Simulation summary

Crystal; Space group; Case; Theory; Result
Hf4CN3; C2/m; -; optB88-vdW; electronic density of states near the Fermi level (within about 0.2 eV) 0.270 states/eV per atom
Ga3AlN3As; P3m1; -; DFT (PBEsol); electronic density of states near the Fermi level (within about 0.2 eV) 0.101 states/eV per atom
AlRuAuRh; Pmmm; at 9 GPa; DFT-LDA; "electronic density of states near the Fermi level (within about 0.2 eV) 0.700 states/eV per atom; ⟨vF⟩ 3.921 10⁵ m/s"
Hg2Na2CSe; P-6m2; -; DFT-LDA; electronic density of states near the Fermi level (within about 0.2 eV) 0.275 states/eV per atom